Formula & System & Method & Remark & Shortest Ru–Ru adsorbate–surface bond [Å] \\
\hline
(benzene)(1,3-cyclohexadiene)ruthenium adsorbed on bare Ru(0001) & coverage 0.99 × 10¹⁴ cm⁻², molecular state & vdW-DF2 & partly dissociated, with a bond stretched by over 18%; at best metastable, as a reacted form is lower in r2SCAN+rVV10 & 2.40 \\